Q: What does PBE give for zircon erbium orthovanadate?
A: The unit-cell edge length a is 7.172 Å, the lattice constant c is 6.288 Å, the D_calc is 5.795 g/cm^3, the average nearest-neighbour interatomic distance is 1.818 Å and the average nearest-neighbor distance around Er (CN = 8) is 2.374 Å.
When it is measured, a = 7.103, c = 6.305 Å (zircon).

Q: What does PET-OMat-S (machine-learned potential) give for a neutral ruthenium antisite on the tin site in cubic Co1 Ru2 Sn1 (Fm-3m, #225) (32-atom supercell, referenced to the pure elements)?
A: The formation energy E_f is 1.42 eV.

Q: What does PBE give for orthorhombic B1 C2 N1 (P222_1, #17) (remark: doubtful: it includes the strain energy of another functional's geometry)?
A: The ΔEf is -0.15 eV/atom.

Q: What does PBE give for Cl substituting for O (3-fold site) in Zr3TiO8 (Fmm2) (1 in 16) (remark: doubtful: it relaxed to a cell whose proportions differ from the given one's by over 8%)?
A: The substitution energy E_sub is 4.02 eV.

Q: What does r²SCAN give for hexagonal Mg1 Na6 O4 (P6_3mc, #186)?
A: The calculated largest energy gap near the Fermi level is 2.868 eV and the calculated highest occupied to lowest unoccupied eigenvalue gap is 2.868 eV.

Task: estimate the r²SCAN result for the (110) surface of BN (F-43m) (7.6 Å film).
Answer: average nearest-neighbour interatomic distance 1.510 Å, separation of the film's two opposite outermost atomic planes 6.375 Å and min. internuclear distance 1.453 Å

Task: estimate the r²SCAN result for a (100)-oriented tetragonal Ba1 Ge1 Li2 S4 surface (I-42m, #121) (16.7 Å thick layer).
Answer: VBM depth below vacuum 6.36 eV

Q: What does PBE give for O substituting for F in LiF2H (R-3m) (1 in 16)?
A: The unit-cell edge length a is 3.038 Å, the lattice constant c is 13.35 Å, the mean shortest interatomic distance from the doping site is 1.040 Å and the ΔV_atom/V_atom is 0.742 %.

Q: What does PBE+D3(BJ) give for a neutral boron vacancy defect in cubic Al1 B3 P4 (P-43m, #215) (32-atom supercell, referenced to the pure elements) (remark: doubtful: it includes the strain energy of another functional's geometry)?
A: The formation energy E_f is 2.21 eV.

Task: estimate the PBEsol result for a (0001)-oriented slab of Al (aluminum) (approx. thickness 12 Å, Cu instead of the outermost Al).
Answer: WF 4.72 eV

Q: What does r²SCAN give for Sn substituting for Si (next to 4 Pt, 3 Ti and 2 Zr) in ZrTiPt2Si2 (Pmn21) (1 in 8)?
A: The substitution energy E_sub is 1.75 eV.

Task: estimate the LDA result for a (11-20)-oriented trigonal C1 Ge2 Si3 surface (P3m1, #156) (9.1 Å thick layer) (remark: doubtful).
Answer: WF 4.62 eV

Task: estimate the PET-OMat-S (machine-learned potential) result for monoclinic Al2 As1 Ga2 P1 Sb2 (Pm, #6).
Answer: polycrystalline longitudinal sound velocity 4.755 km s⁻¹, polycrystalline transverse sound velocity 2.736 km s⁻¹ and Debye temperature from elastic wave velocities 305.0 K

Q: What does PBE give for a (100)-oriented orthorhombic Ge1 Si3 Sn2 surface (Imm2, #44) (4.1-Å-thick slab passivated with hydrogen)?
A: The electron affinity is 3.28 eV.

Task: estimate the r²SCAN result for a (010)-oriented monoclinic Al5 Co1 Ni1 surface (Cm, #8) (4.2 Å thick layer) (remark: doubtful: it includes the strain energy of another functional's geometry).
Answer: specific surface energy 1.52 J m-2

Task: estimate the PBE result for a (100)-oriented tetragonal Be1 Ca1 Ge2 Zn1 surface (P4/nmm, #129) (8.1 Å thick layer).
Answer: near-Fermi-level density of states (DOS, window half-width ≈ 0.2 eV) 0.256 states/eV per atom